DFT results

r²SCAN+rVV10 predicts that an orthorhombic BaSiO3(001)/monoclinic Ag2ZnSiO4(010) stack has a separation work of 1.12 J m⁻², a minimum interfacial distance of 1.97 angstrom and an interfacial dipole of -1.65 eV.